Relaxed structures from a DFT study of an adatom of B on free-standing monolayer 2H-MoSe2

They can include metastable forms and reference structures, such as a clean host or a free molecule. Learned potentials proposed many of the starting structures, and made any amorphous part.

A slab (BMo36Se72, charge +2, net moment 1 μB), relaxed in rev-vdW-DF2:
109
Lattice="19.8217 0 0 -9.9108 17.1661 0 0 0 19" pbc="T T F"
Se 0 1.915 7.627
Se 3.304 1.908 7.625
Se 6.608 1.91 7.607
Se 9.911 1.909 7.598
Se 13.214 1.91 7.607
Se 16.517 1.908 7.625
Se -1.656 4.746 7.632
Se 1.656 4.746 7.632
Se 4.958 4.767 7.607
Se 8.26 4.769 7.594
Se 11.561 4.769 7.594
Se 14.864 4.767 7.607
Se -3.305 7.624 7.607
Se 0 7.612 7.616
Se 3.305 7.624 7.607
Se 6.609 7.629 7.598
Se 9.911 7.628 7.594
Se 13.213 7.629 7.598
Se -4.961 10.492 7.606
Se -1.655 10.489 7.608
Se 1.655 10.489 7.608
Se 4.961 10.492 7.607
Se 8.261 10.489 7.607
Se 11.56 10.489 7.607
Se -6.629 13.359 7.632
Se -3.318 13.36 7.616
Se 0 13.355 7.608
Se 3.318 13.36 7.616
Se 6.629 13.359 7.632
Se 9.911 13.351 7.625
Se -8.252 16.208 7.627
Se -4.973 16.228 7.632
Se -1.656 16.216 7.606
Se 1.656 16.216 7.606
Se 4.973 16.228 7.632
Se 8.252 16.209 7.627
Mo 0 0 9.241
Mo 3.292 0.033 9.319
Mo 6.61 0.01 9.288
Mo 9.911 0.005 9.277
Mo 13.211 0.01 9.288
Mo 16.53 0.033 9.319
Mo 1.674 2.834 9.319
Mo 18.148 2.834 9.319
Mo 4.963 2.865 9.292
Mo 8.263 2.867 9.274
Mo 11.559 2.867 9.274
Mo 14.858 2.866 9.292
Mo 0 5.703 9.297
Mo 3.313 5.72 9.288
Mo 6.614 5.722 9.274
Mo 9.911 5.722 9.269
Mo 13.208 5.722 9.274
Mo 16.508 5.72 9.288
Mo -1.654 8.577 9.282
Mo 1.654 8.577 9.282
Mo 4.96 8.581 9.277
Mo 8.262 8.577 9.274
Mo 11.559 8.577 9.274
Mo 14.862 8.58 9.277
Mo -3.31 11.445 9.282
Mo 0 11.444 9.28
Mo 3.31 11.445 9.282
Mo 6.614 11.437 9.288
Mo 9.911 11.435 9.292
Mo 13.208 11.436 9.288
Mo -4.972 14.314 9.297
Mo -1.656 14.31 9.282
Mo 1.656 14.31 9.282
Mo 4.972 14.314 9.297
Mo 8.293 14.299 9.319
Mo 11.529 14.299 9.319
Se 9.911 1.913 10.95
Se 8.266 4.772 10.949
Se 11.556 4.772 10.949
Se 6.612 7.626 10.95
Se 9.911 7.622 10.949
Se 13.21 7.627 10.95
Se 3.345 1.931 10.994
Se 6.627 1.917 10.96
Se 13.195 1.917 10.96
Se 16.477 1.931 10.994
Se -1.669 4.78 10.969
Se 1.669 4.78 10.969
Se 4.973 4.781 10.96
Se 14.848 4.781 10.96
Se -3.31 7.634 10.956
Se 0 7.628 10.959
Se 3.31 7.634 10.956
Se -4.955 10.483 10.956
Se -1.653 10.49 10.953
Se 1.653 10.49 10.953
Se 4.955 10.483 10.956
Se 8.257 10.469 10.96
Se 11.564 10.469 10.96
Se -6.605 13.331 10.969
Se 6.605 13.331 10.969
Se 9.911 13.304 10.994
Se -3.305 13.352 10.959
Se 0 13.353 10.953
Se 3.305 13.352 10.959
Se -4.937 16.221 10.968
Se -1.645 16.216 10.956
Se 1.645 16.216 10.956
Se 4.937 16.221 10.969
Se 0 1.979 11.107
Se -8.198 16.177 11.105
Se 8.197 16.177 11.106
B 0 0 11.406

A slab (BMo36Se72, charge +1), relaxed in rev-vdW-DF2:
109
Lattice="19.8217 0 0 -9.9108 17.1661 0 0 0 19" pbc="T T F"
Se 0 1.908 7.629
Se 3.302 1.907 7.635
Se 6.607 1.908 7.619
Se 9.911 1.907 7.613
Se 13.215 1.908 7.619
Se 16.519 1.907 7.635
Se -1.653 4.744 7.641
Se 1.653 4.744 7.641
Se 4.956 4.767 7.619
Se 8.259 4.769 7.609
Se 11.563 4.768 7.609
Se 14.866 4.767 7.619
Se -3.303 7.624 7.621
Se 0 7.613 7.629
Se 3.303 7.624 7.621
Se 6.607 7.63 7.613
Se 9.911 7.629 7.609
Se 13.215 7.63 7.613
Se -4.96 10.494 7.62
Se -1.654 10.489 7.622
Se 1.654 10.489 7.622
Se 4.96 10.494 7.621
Se 8.26 10.491 7.619
Se 11.561 10.491 7.619
Se -6.629 13.362 7.64
Se -3.317 13.359 7.629
Se 0 13.354 7.622
Se 3.317 13.359 7.629
Se 6.629 13.362 7.641
Se 9.911 13.353 7.635
Se -8.259 16.212 7.629
Se -4.976 16.226 7.64
Se -1.657 16.215 7.62
Se 1.657 16.215 7.621
Se 4.976 16.226 7.641
Se 8.258 16.212 7.629
Mo 0 0 9.252
Mo 3.291 0.033 9.32
Mo 6.607 0.007 9.298
Mo 9.911 0.003 9.29
Mo 13.215 0.007 9.298
Mo 16.531 0.034 9.321
Mo 1.674 2.833 9.321
Mo 18.148 2.833 9.321
Mo 4.963 2.865 9.3
Mo 8.261 2.864 9.286
Mo 11.56 2.864 9.287
Mo 14.859 2.865 9.3
Mo 0 5.704 9.308
Mo 3.31 5.718 9.298
Mo 6.611 5.722 9.286
Mo 9.911 5.722 9.282
Mo 13.21 5.723 9.287
Mo 16.512 5.718 9.298
Mo -1.653 8.578 9.295
Mo 1.653 8.578 9.295
Mo 4.958 8.581 9.29
Mo 8.261 8.579 9.286
Mo 11.561 8.579 9.286
Mo 14.864 8.581 9.29
Mo -3.309 11.445 9.295
Mo 0 11.444 9.293
Mo 3.309 11.445 9.295
Mo 6.613 11.441 9.298
Mo 9.911 11.436 9.3
Mo 13.208 11.441 9.298
Mo -4.971 14.314 9.308
Mo -1.655 14.309 9.295
Mo 1.655 14.309 9.295
Mo 4.971 14.314 9.308
Mo 8.294 14.3 9.321
Mo 11.527 14.3 9.32
Se 3.339 1.928 11.003
Se 6.621 1.915 10.969
Se 9.911 1.911 10.961
Se 13.2 1.915 10.969
Se 16.483 1.928 11.003
Se -1.663 4.77 10.977
Se 1.664 4.77 10.977
Se 4.969 4.777 10.969
Se 8.264 4.771 10.959
Se 11.558 4.771 10.959
Se 14.853 4.777 10.969
Se -3.308 7.631 10.967
Se 0 7.627 10.97
Se 3.308 7.631 10.967
Se 6.611 7.627 10.961
Se 9.911 7.624 10.959
Se 13.211 7.627 10.961
Se -4.957 10.486 10.967
Se -1.653 10.49 10.966
Se 1.653 10.49 10.966
Se 4.957 10.486 10.967
Se 8.259 10.474 10.969
Se 11.563 10.474 10.969
Se -6.611 13.34 10.976
Se 6.611 13.34 10.976
Se 9.911 13.31 11.003
Se -3.306 13.353 10.97
Se 0 13.353 10.965
Se 3.306 13.353 10.97
Se -4.948 16.221 10.976
Se -1.649 16.215 10.967
Se 1.649 16.216 10.967
Se 4.948 16.222 10.977
Se 0 1.982 11.148
Se -8.195 16.175 11.146
Se 8.195 16.176 11.147
B 0 0 11.391

A slab (BMo36Se72, net moment 1 μB), relaxed in rev-vdW-DF2:
109
Lattice="19.8217 0 0 -9.9108 17.1661 0 0 0 19" pbc="T T F"
Se -0.006 1.948 7.68
Se 6.599 1.904 7.732
Se 9.907 1.906 7.726
Se 13.214 1.91 7.725
Se 16.521 1.921 7.727
Se -1.651 4.758 7.743
Se 1.651 4.751 7.747
Se 4.948 4.763 7.732
Se 8.255 4.766 7.725
Se 11.562 4.769 7.723
Se 14.868 4.774 7.726
Se -3.3 7.628 7.733
Se 0.001 7.621 7.738
Se 3.301 7.626 7.732
Se 6.604 7.627 7.726
Se 9.911 7.628 7.723
Se 13.217 7.631 7.726
Se -4.955 10.494 7.733
Se -1.651 10.491 7.734
Se 1.653 10.49 7.732
Se 4.956 10.489 7.727
Se 8.261 10.488 7.725
Se 11.568 10.489 7.727
Se 6.62 13.349 7.725
Se 9.924 13.347 7.727
Se -6.616 13.358 7.743
Se -3.31 13.357 7.738
Se 0 13.353 7.732
Se 3.312 13.356 7.731
Se -8.227 16.187 7.681
Se -4.971 16.22 7.747
Se -1.656 16.212 7.732
Se 1.651 16.214 7.727
Se 4.96 16.225 7.725
Se 8.215 16.187 7.662
Se 3.291 1.9 7.753
Mo 0.001 0.001 9.201
Mo 3.282 -0.001 9.424
Mo 6.609 0 9.408
Mo 9.911 0 9.401
Mo 13.214 0.004 9.398
Mo 16.522 0.037 9.387
Mo 1.64 2.843 9.424
Mo 18.168 2.845 9.417
Mo 4.955 2.861 9.409
Mo 8.256 2.86 9.399
Mo 11.56 2.863 9.396
Mo 14.863 2.87 9.4
Mo 0 5.714 9.415
Mo 3.304 5.723 9.408
Mo 6.605 5.72 9.4
Mo 9.909 5.721 9.395
Mo 13.212 5.723 9.398
Mo 16.516 5.722 9.406
Mo -4.955 8.583 9.402
Mo -1.651 8.582 9.406
Mo 1.653 8.582 9.406
Mo 4.955 8.583 9.401
Mo 8.259 8.58 9.396
Mo 11.563 8.581 9.398
Mo -3.304 11.446 9.406
Mo 0.002 11.445 9.404
Mo 3.309 11.446 9.401
Mo 6.61 11.441 9.398
Mo 9.916 11.437 9.4
Mo 13.213 11.442 9.406
Mo -4.962 14.309 9.415
Mo -1.652 14.306 9.406
Mo 1.656 14.308 9.401
Mo 4.97 14.314 9.399
Mo 8.293 14.29 9.387
Mo 11.548 14.311 9.417
Se 3.314 1.913 11.095
Se 6.61 1.909 11.079
Se 9.91 1.909 11.071
Se 13.209 1.912 11.07
Se 16.499 1.92 11.084
Se -1.658 4.767 11.083
Se 1.657 4.77 11.084
Se 4.958 4.77 11.079
Se 8.259 4.768 11.07
Se 11.56 4.769 11.069
Se 14.859 4.772 11.076
Se -3.304 7.63 11.077
Se 0.001 7.629 11.081
Se 3.306 7.633 11.079
Se 6.608 7.628 11.071
Se 9.91 7.626 11.069
Se 13.213 7.628 11.072
Se -4.955 10.489 11.077
Se -1.65 10.492 11.077
Se 1.656 10.494 11.076
Se 4.959 10.491 11.073
Se 8.26 10.483 11.07
Se 11.562 10.482 11.076
Se -6.611 13.347 11.083
Se 9.912 13.329 11.084
Se -3.303 13.352 11.081
Se 0.005 13.354 11.076
Se 3.315 13.358 11.071
Se 6.622 13.354 11.063
Se -4.951 16.216 11.084
Se -1.648 16.212 11.079
Se 1.654 16.215 11.073
Se 4.965 16.224 11.063
Se 8.258 16.212 11.138
B 0.094 0.054 11.327
Se 0.001 2.03 11.338
Se -8.153 16.151 11.338

A slab (BMo36Se72, charge -1, net moment 2 μB), relaxed in rev-vdW-DF2:
109
Lattice="19.8217 0 0 -9.9108 17.1661 0 0 0 19" pbc="T T F"
Se 0 1.979 7.673
Se -8.2 16.178 7.675
Se 8.198 16.176 7.673
Se 3.3 1.905 7.768
Se 6.604 1.903 7.764
Se 9.911 1.903 7.765
Se 13.218 1.903 7.764
Se 16.522 1.905 7.767
Se -1.654 4.765 7.766
Se 1.654 4.765 7.766
Se 4.95 4.768 7.764
Se 8.257 4.767 7.763
Se 11.565 4.767 7.763
Se 14.872 4.768 7.764
Se -3.301 7.631 7.767
Se 0 7.625 7.771
Se 3.301 7.631 7.768
Se 6.604 7.631 7.766
Se 9.911 7.632 7.763
Se 13.218 7.631 7.765
Se -4.953 10.492 7.768
Se -1.651 10.491 7.771
Se 1.651 10.491 7.771
Se 4.953 10.492 7.768
Se 8.256 10.495 7.764
Se 11.565 10.495 7.764
Se -6.612 13.352 7.766
Se -3.308 13.354 7.771
Se 0 13.351 7.771
Se 3.307 13.354 7.771
Se 6.612 13.352 7.766
Se 9.911 13.355 7.768
Se -4.959 16.216 7.766
Se -1.652 16.21 7.768
Se 1.652 16.209 7.768
Se 4.958 16.216 7.766
Mo -0.002 0.002 9.138
Mo 3.291 -0.001 9.432
Mo -1.645 2.852 9.431
Mo 1.645 2.852 9.432
Mo 4.957 2.862 9.435
Mo 8.258 2.859 9.435
Mo 11.564 2.859 9.435
Mo 14.865 2.862 9.434
Mo -3.302 5.725 9.439
Mo 0 5.715 9.441
Mo 3.302 5.725 9.439
Mo 6.605 5.722 9.435
Mo 9.911 5.722 9.433
Mo 13.217 5.722 9.435
Mo -4.953 8.585 9.439
Mo -1.651 8.583 9.442
Mo 1.651 8.583 9.442
Mo 4.953 8.585 9.44
Mo 8.258 8.585 9.435
Mo 11.564 8.585 9.435
Mo -6.604 11.444 9.439
Mo -3.304 11.445 9.442
Mo 0 11.444 9.442
Mo 3.303 11.445 9.442
Mo 6.604 11.444 9.439
Mo 9.911 11.442 9.435
Mo -8.265 14.316 9.432
Mo -4.962 14.309 9.441
Mo -1.652 14.305 9.442
Mo 1.652 14.305 9.442
Mo 4.961 14.308 9.441
Mo 8.264 14.315 9.432
Mo -3.302 17.163 9.439
Mo 0 17.163 9.44
Mo 3.302 17.163 9.439
Mo 6.62 17.164 9.431
Se 3.306 1.909 11.107
Se 6.605 1.908 11.109
Se 9.911 1.907 11.107
Se 13.217 1.908 11.108
Se 16.516 1.909 11.106
Se -1.651 4.759 11.109
Se 1.651 4.759 11.109
Se 4.955 4.767 11.109
Se 8.258 4.768 11.105
Se 11.564 4.768 11.105
Se 14.867 4.766 11.108
Se -3.302 7.629 11.114
Se 0 7.623 11.113
Se 3.302 7.63 11.114
Se 6.607 7.629 11.107
Se 9.911 7.63 11.105
Se 13.214 7.629 11.107
Se -4.955 10.492 11.114
Se -1.652 10.49 11.114
Se 1.652 10.49 11.114
Se 4.955 10.491 11.114
Se 8.26 10.491 11.109
Se 11.562 10.491 11.109
Se 9.911 13.348 11.107
Se -6.615 13.357 11.11
Se -3.309 13.355 11.113
Se 0 13.352 11.114
Se 3.309 13.355 11.113
Se 6.615 13.356 11.11
Se -4.964 16.217 11.109
Se -1.653 16.211 11.114
Se 1.653 16.211 11.114
Se 4.964 16.217 11.109
B 0 0.001 11.281
Se 0 1.993 11.325
Se -8.185 16.169 11.327
Se 8.186 16.169 11.326
